DFT results

beta-Si3N4 in P63/m, Fe on Si's site, charge -2, spin 2, about Cs symmetry, nucleus: N with 2 Si at 1.65 Å and 1 Fe at 1.95 Å, 1.95 Å from the atom with the most spin; HSE06; ¹⁴N A-tensor eigenvalue of smallest magnitude: 1.64 MHz; ¹⁴N principal hyperfine coupling constant (middle by magnitude): 2.68 MHz; ¹⁴N hyperfine A-tensor eigenvalue with the largest absolute value: 3.97 MHz; core-polarization contribution to the ¹⁴N isotropic hyperfine coupling constant: -0.57 MHz